crystal; symmetry; method; electron–phonon coupling constant times mean square phonon energy [meV²]; logarithmic average phonon frequency ω_log in r2SCAN, including any spin-orbit correction [meV]
Pd7InAs2; I4/mmm; r2SCAN meta-GGA; 66.3; 10.0
Y4N3; R-3m; r2SCAN meta-GGA; 284; 30.4
Mg2Cu3Be; P6_3/mmc; r2SCAN meta-GGA; 237.6; 22.7
Li4YP2; R-3m; r2SCAN meta-GGA; 292.4; 26.3